Simulation summary

Within r2SCAN+rVV10//rev-vdW-DF2, the reaction Co(CO)$_4$* → Co(CO)$_3$* + CO* on the Al/Co termination of CoAl(110) precovered by CH$_3$CH(CH$_2$)CH$_3$ at 2.2 per nm² (slab cell with a surface area of 0.91 nm²) (remark: the same calculation in rev-vdW-DF2 missed its lab check on clean surfaces' barriers; the slab's lower magnetic state isn't used) is found to have a saddle-point energy with respect to the gaseous reactant of -4.37 eV.
Within DD-r2SCAN, a Re-on-Al substitution ($\mathrm{Re_{Al}}$) in corundum (aluminum(III) oxide) (most favourable atomic arrangement for each defect charge) (remark: the supercell may bias an open shell's anisotropy; not checked against measurements) is found to have a lowest principal value of the defect elastic dipole, q = -1, Fermi energy at the valence-band maximum (expansion positive) of 11.0 eV, an intermediate principal value of the elastic dipole tensor (positive = expansive) for charge state -1, Fermi level at the VBM of 21.1 eV and a highest elastic dipole principal value for the defect with charge -1, Fermi level at the top of the valence band (expansion positive) of 21.7 eV.
Within PW6B95-D3(BJ)//ωB97X-D3(BJ), the reactant-side complex (gas-phase protolysis, Ga(CH$_3$O)(CH$_3$)$_2$ + CH$_3$OH → Ga(CH$_3$O)$_2$(CH$_3$) + CH$_4$) (singlet state) (remark: not checked against measurements) is found to have a relative enthalpy at 298 K (vs. separated reactants) of -54.8 kJ mol⁻¹.
Within r²SCAN, the V_Si–C complex in ZrSi$_2$ (zirconium disilicide) [Cmcm] (most stable inequivalent Si site, 2 Si neighbours around C, including the vacancy formation energy, C supplied by CH$_4$ with H$_2$ as by-product, Si removed to elemental Si) (remark: not checked against measurements) is found to have a solution energy without ZPE correction of 3.32 eV and a dissolution energy including zero-point vibrational energy of 2.72 eV.
the reaction IrCp(CO)2* → IrCp(CO)* + CO* on Ir(100) was studied in RPBE//rev-vdW-DF2 (remark: an adsorbate's ring lies on the surface, and has nearly left its metal; it probably has a faster way to split; no saddle, as the path falls straight to the products), where its E$_{max}$(proposed path) − E(adsorbed reactant) equals 0.11 eV.
polar orthorhombic (Pca21) Hf0.5Zr0.5O2 with Sr on 3.12% of the cation sites and compensating vacancies on 1.56% of the O sites ((001) film at +2% biaxial strain, one quasi-random Zr16Hf15SrO63 cell, lowest unconstrained path found for polarization reversal in 32 formula units) was studied in LDA (remark: not checked against measurements; the path passes a structure below both polar states; its saddle is one of uniform reversal), where its polarization switching barrier equals 23.8 meV per formula unit.
Pb on In's site in InAl3P4 [P-43m] (an ordered alloy, with the pure elements as reservoirs) was studied in rev-vdW-DF2 with HSE06 band edges (remark: not checked against measurements), where its defect formation energy at mid-gap equals 1.36 eV and its favored charge state for the Fermi level at the gap center equals 1 e.
Within optB86b-vdW on r2SCAN geometries, Sc diffusing by the vacancy mechanism in Rh (elemental rhodium) [Fm$\bar{3}$m] (replacing rhodium, with a rhodium-site vacancy as its partner) (remark: not checked against measurements) is found to have a migration barrier in all three dimensions of 1.81 eV, a highest transition-state energy among the impurity hops, referenced to the ground-state impurity–vacancy complex of 0.69 eV and a binding energy of the solute–vacancy pair (positive values mean binding) of 0.14 eV.
The etch step (*Si)3Si(CH3) + HCl(g) → (*Si)3SiCl + CH4(g) (HCl replacing CH3) on fully CH$_3$-capped Si(111) (1:1 ratio of CH$_3$ to top-layer Si) (A$_{cell}$ = 1.15 nm²) was studied in transition-state theory on HSE06-D3(BJ)//r2SCAN+rVV10 with a ωB97M-V cluster correction (remark: r2SCAN+rVV10 missed its lab check on barriers; a lower path may exist), where its log10 of the reaction rate per free site in s⁻¹ from the gas phase at 1 Torr and 25 °C equals -32.5, its log10 of the reaction rate per free site in s⁻¹ from the gas phase at 1 Torr and 250 °C equals -16.9, its log10 of the reaction rate per free site in s⁻¹ from the gas phase at 1 Torr and 600 °C equals -8.6 and its base-10 logarithm of the first-order rate constant in s⁻¹ for reaction of the adsorbed reactant at 25 °C equals -25.4.
Within ωB97M-V/SMD//B3LYP-D4, the aqueous oxidation of the Si-H bond of SiH(CH3)2-H (a cluster model of hydrogen-rich SiC or SiCO) by H2O2 (3 further explicit waters, etchant at 1 mol/L, one-step oxidation) (remark: this method missed its lab check; the change with temperature is unreliable) is found to have a maximum Gibbs energy rise from the reactants or any minimum to a later transition state at 80 °C of 157.0 kJ mol⁻¹ and a log10 of the Eyring rate constant per bond (s⁻¹) at 80 °C and 1 M etchant of -10.4.
Within HSE, interstitial H near the Si(111)/SiO$_2$ interface (host a-SiO$_2$, depth from interface 2: 0.8 Å, bonded neighbors: 1 O at q = +1, 1 Si at q = -1) (remark: one site in one model; its rebonding leaves an atom further out short of a bond; this method missed its lab check) is found to have a 29Si isotropic hyperfine interaction at the main spin-bearing atom, charge state 0 of -231.4 MHz.
Na solute at the Σ9(114)[1$\bar{1}$0] STGB in bcc Mo (areal solute density 1/0.84 nm⁻²) was studied in r²SCAN (remark: only its sign was checked against measurements), where its Rice-Wang embrittlement energy per solute atom, signed negative for embrittlers and positive for cohesion enhancers, solute not redistributed after cleavage equals -1.80 eV and its segregation-induced change in ideal work of fracture per unit area, solute staying at its as-cleaved site equals -0.34 J/m^2.
Within optB88-vdW//rev-vdW-DF2, SiHI$_2$* on Si-terminated PtSi(011) (b < a < c) at a preadsorbed Cl coverage of 6.3 nm⁻² (slab cell with a surface area of 1.58 nm²) (remark: the same calculation in rev-vdW-DF2 missed its lab check on clean surfaces) is found to have a formation energy w.r.t. HI(g) + SiH$_4$(g) + H$_2$(g) of -1.46 eV and a ΔE$_{ads}$ relative to the clean surface (positive = weaker adsorption) of 1.26 eV.
Within HSE06 ΔSCF on r2SCAN+rVV10 geometries, an N atom (in C5H14NOSn; bonded to 2 C and Sn, and to Zn of the surface) of the adsorbed product of the step O-Sn(iPr)(NMe2)2* + H2O → O-Sn(iPr)(NMe2)(OH)* + HNMe2 (earlier: Sn(iPr)(NMe2)3 binds at O-H and loses NMe2 as HNMe2) on hydroxyl-terminated wurtzite ZnO(0001) with bridging OH at a surface density of 5.6 nm⁻² (θ = 0.92 nm⁻²) (remark: its lab check passed, but had no case like this; the slab has an unscreened polarization field; the slab's own field lowers the top's lines by roughly 0.2 eV against the substrate's; the product may have lower forms) is found to have a N 1s core-level binding energy (CLBE, from the surface's pre-adsorption vacuum level, aligned to one measured peak) of 401.45 eV.
Y on Zr's site next to interstitial H in monoclinic ZrO2 [P21/c] (charge 0, atom: Zr with 7 O at 2.09 to 2.20 Å and 1 H at 2.36 Å, 2.4 Å from the defect) was studied in HSE06 ΔSCF on r2SCAN geometries (remark: such values missed their lab check, which had only other elements), where its change in zirconium 3d binding energy from its perfect-crystal value equals 0.17 eV.
Within ωB97M-V//ωB97X-D3(BJ), the gas-phase insertion IrCl(CO)3 + SiF2 → Ir(SiClF2)(CO)3 (remark: this method missed its lab check on transition metals' reaction enthalpies) is found to have an enthalpy of reaction at 298 K of -207.3 kJ mol⁻¹, a molar Gibbs energy change on reaction at 100 °C and a pressure of 1 bar of -147.5 kJ mol⁻¹, a molar Gibbs energy change on reaction at 200 °C and a pressure of 1 bar of -130.9 kJ mol⁻¹, a molar Gibbs energy change on reaction at 300 °C and a pressure of 1 bar of -114.4 kJ mol⁻¹ and a molar Gibbs energy change on reaction at 400 °C and a pressure of 1 bar of -98.0 kJ mol⁻¹.
a wurtzite-type Al$_{0.67}$Sc$_{0.33}$N(0001) capacitor with Ti-terminated TiN(111) electrodes at zero bias (8 cation planes thick, ordered alloy with zigzag chains of the rarer cation, rock-salt TiN strained to fit the film, abrupt single-domain model, polarized from bottom to top, with one added H atom in the layer of cation plane 5 from the bottom, one per 55 Å², neutral cell, planes counted from the interface that the polarization points away from) was studied in r2SCAN+rVV10 (remark: not checked against measurements; the electrode is strained by up to 5.6%), where its mean Bader charge per cation in cation plane 1 equals 2.14 e, its mean Bader charge per cation in cation plane 2 equals 2.23 e, its mean Bader charge per cation in cation plane 3 equals 2.23 e, its mean Bader charge per cation in cation plane 4 equals 2.23 e, its mean Bader charge per cation in cation plane 5 equals 2.23 e and its mean Bader charge per cation in cation plane 6 equals 2.22 e.
Within HSE06 on r2SCAN+rVV10 geometries, Zr-doped wurtzite Zn$_{0.67}$Mg$_{0.33}$O with Zr on 2.08% of cation sites and charge-compensating vacancies on 2.08% of cation sites (zero pressure, one Zn$_{30}$Mg$_{16}$ZrO$_{48}$ SQS) (remark: this method missed its lab check) is found to have a calculated band gap (counting any defect levels) of 3.13 eV.
Within r²SCAN, O at an interstitial site in amorphous In-Zn oxide (In:Zn = 2:1 at. ratio) (site where it relaxes to a peroxide ion in the 0 charge state, with one O coordinated to In at 2.11 and 2.23 Å and the other to Zn at 1.97 Å and In at 2.20 Å) (remark: a learned potential made the glass; not checked against measurements, and a related check on crystals missed; a single hole may be bound too weakly; one site in one model; includes a lasting rearrangement of the glass) is found to have a transition level ε(0/-1) measured down from the CBM of 0.66 eV, a transition level ε(-1/-2) measured down from the CBM of 0.62 eV, a transition level ε(0/-1) measured from the VBM of 0.28 eV and a transition level ε(-1/-2) measured from the VBM of 0.32 eV.
Within ωB97M-V/SMD//B3LYP-D4, the Si(OH)$_3$-NH$_2$ + HF reaction in water (Si–N bond breaking, silicon nitride cluster model) (2 additional explicit H₂O, etchant at 1 mol L⁻¹, associative reaction path) (remark: this method missed its lab check; the change with temperature is unreliable; ωB97M-V's Si-N barriers are far below those from measured etch rates) is found to have a maximum Gibbs energy rise from the reactants or any minimum to a later transition state at 80 °C of 29.5 kJ mol⁻¹ and a log10 of the Eyring rate constant per bond (s⁻¹) at 80 °C and 1 M etchant of 8.5.
V_As near the Al$_{0.25}$Ga$_{0.75}$As/GaAs(001) interface, with the Al$_{0.25}$Ga$_{0.75}$As pseudomorphic (3.5 Å into the GaAs from interface 1, at a site bonded to 4 Ga, Fermi level at the VBM of GaAs, against grey As) was studied in HISS (remark: one site in one model; not checked against measurements), where its defect formation energy in charge state +3 equals 3.00 eV, its defect formation energy in charge state +2 equals 3.27 eV, its defect formation energy in charge state +1 equals 3.34 eV, its defect formation energy in charge state 0 equals 4.34 eV and its defect formation energy in charge state -1 equals 5.26 eV.
a Si vacancy–H complex near the HfSiO$_4$/Si(001) interface (at a depth of 3.1 Å in Si, measured from interface 1 between its upper (001) face and HfSiO$_4$) was studied in HISS (remark: one site in one model; one charge is only metastable; the defect moves or rebonds away from this site; its rebonding leaves an atom further out short of a bond; its depth differs with its charge; the same calculation in HSE06 missed its lab check), where its +3/+2 trap level above the silicon valence band edge equals -0.24 eV, its +3/+1 trap level above the silicon valence band edge equals -0.13 eV and its +2/+1 trap level above the silicon valence band edge equals -0.03 eV.
Within GGA-PBEsol, tetragonal (P42/nmc) ZrO2 with Al on 12.5% of the cation sites and compensating vacancies on 3.12% of the O sites, with the dopants clustered on neighbouring sites (stress-free, Zr28Al4O62 cell) (remark: not checked against measurements; the tetragonal cell is distorted, and is tetragonal only on average) is found to have a mean high-frequency relative permittivity of 5.22.
Within DD-r2SCAN, the Sc-Ta pair ($\mathrm{Sc_{Hf}}$–$\mathrm{Ta_{Hf}}$) in monoclinic hafnium(IV) oxide (most favourable atomic arrangement for each defect charge) (remark: not checked against measurements) is found to have a transition level ε(0/-1) measured from the VBM of 5.24 eV, a dε(0/-1)/dP, referenced to the VBM of 25 meV/GPa and a shift per unit pressure of the (0/-1) trap depth measured from the conduction band edge, E$_C$ − E$_T$ of -17 meV/GPa.